Computed values

Mg2Zr3As5 (C2/m) was studied in r2SCAN meta-GGA, where its energy of formation equals -1.04 eV/atom.
Within r2SCAN+rVV10, CrW3O12 (P1) (no spin) is found to have an energy of formation of -2.12 eV/atom.